Simulation summary

compound, symmetry, case, method, remark, result
SrNiO3, P6_3mc, -0.75% (11-20) biaxial strain, PET-OMat-S (machine-learned potential), -, strain energy per atom 0.779 meV/atom; average in-plane stress (tensile positive) -1.366 GPa
NbMnFe, Imma, +2% axial strain along [100] at fixed cross-section, PET-OMat-S (machine-learned potential), -, strain energy per atom 3.075 meV/atom; uniaxial stress (tension positive) 3.543 GPa
HfRuGe, Pnma, "+1% biaxial strain in the (100) plane, other dimensions held", SevenNet-l3i5 (machine-learned potential), -, strain energy per atom 4.036 meV/atom; average in-plane stress (tensile positive) 3.787 GPa
tetragonal WO3, P4/ncc, +3.6% axial strain along [100] at fixed cross-section, SevenNet-l3i5 (machine-learned potential), -, strain energy per atom 13.49 meV/atom; uniaxial stress (tension positive) 9.677 GPa
chalcopyrite CuBS2, -, strained +1.12% in shear between [110] and [001], PET-MAD-S 1.6 (machine-learned potential), -, strain energy per atom 0.450 meV/atom; shear stress 0.890 GPa
La2NiGa10, I4/mmm, +1% (100) biaxial strain, DFT-PBEsol, doubtful, strain energy per atom 0.979 meV/atom
Na2SeS, P6_3mc, +0.8% (10-10) biaxial strain, PET-OMat-S (machine-learned potential), -, strain energy per atom 0.365 meV/atom; average in-plane stress (tensile positive) 0.306 GPa
Na3Sc3Ga2N6, P-6, +1.6% biaxial strain in the (0001) plane, DFT-PBEsol, -, strain energy per atom 3.174 meV/atom; average in-plane stress (tensile positive) 2.410 GPa
CuAuInAlTe4, I-4, "+1.6% (110) biaxial strain, out-of-plane dimension fixed", DFT (r2SCAN), -, strain energy per atom 5.657 meV/atom; average in-plane stress (tensile positive) 1.810 GPa
CuAu5In2, Pmm2, -1% biaxial strain in the (010) plane, DFT-PBEsol, -, strain energy per atom 1.040 meV/atom; average in-plane stress (tensile positive) -0.852 GPa
Y2ScZn6Al6, Fmmm, -1.2% [001] uniaxial strain, PET-OMat-S (machine-learned potential), -, strain energy per atom 1.036 meV/atom; uniaxial stress (tension positive) -1.513 GPa
Cu4InGaAl2S8, Amm2, +1% uniaxial strain along [100], SevenNet-l3i5 (machine-learned potential), -, strain energy per atom 0.519 meV/atom; uniaxial stress (tension positive) 0.858 GPa
TiTa2Ge6, C222, +2.4% [001] uniaxial strain, BEEF-vdW, doubtful, strain energy per atom 8.765 meV/atom
Li2CuSbS4, Pc, "+2% (001) biaxial strain, out-of-plane dimension fixed", CHGNet 0.3.0 (machine-learned potential), -, strain energy per atom 3.358 meV/atom; average in-plane stress (tensile positive) 1.132 GPa
TlVF8, Amm2, +1% [001] uniaxial strain, DFT (r2SCAN), -, strain energy per atom 0.062 meV/atom; uniaxial stress (tension positive) 0.259 GPa
ZrPd2NiSi4, Pm, +1.5% (100) biaxial strain, MACE-MPA-0 (machine-learned potential), -, strain energy per atom 4.220 meV/atom; average in-plane stress (tensile positive) 3.038 GPa
cubic Cu3N, -, strained +5.4% in shear between [001] and [110], SevenNet-0 (machine-learned potential), -, strain energy per atom 2.333 meV/atom; shear stress 1.000 GPa
Co2Pt4AuCu, P4mm, +3% (110) biaxial strain, DFT-PBEsol, doubtful, strain energy per atom 17.10 meV/atom
CoPt2Ni9, P4/mmm, -1.6% [100] uniaxial strain, SevenNet-0 (machine-learned potential), -, strain energy per atom 0.882 meV/atom; uniaxial stress (tension positive) -1.453 GPa
Sr2PtAuGa12, I4/mmm, "+3% (100) biaxial strain, out-of-plane dimension fixed", PET-OMat-S (machine-learned potential), -, strain energy per atom 13.34 meV/atom; average in-plane stress (tensile positive) 3.194 GPa
Y6ScInN8, P2/m, -1.5% (100) biaxial strain, DFT-PBEsol, -, strain energy per atom 7.494 meV/atom; average in-plane stress (tensile positive) -5.874 GPa
Fe5Pt4Ni, P4/mmm, +1.5% axial strain along [001] at fixed cross-section, PET-OMat-S (machine-learned potential), -, strain energy per atom 2.561 meV/atom; uniaxial stress (tension positive) 3.377 GPa
Heusler Co2FeSi, -, -1.5% [111] uniaxial strain, PET-OMat-S (machine-learned potential), -, strain energy per atom 2.462 meV/atom; uniaxial stress (tension positive) -4.822 GPa
AgAuCl4, C2/m, +3% [001] uniaxial strain, PET-OMAD-S+D3(BJ) (machine-learned potential), -, strain energy per atom 2.245 meV/atom; uniaxial stress (tension positive) 0.980 GPa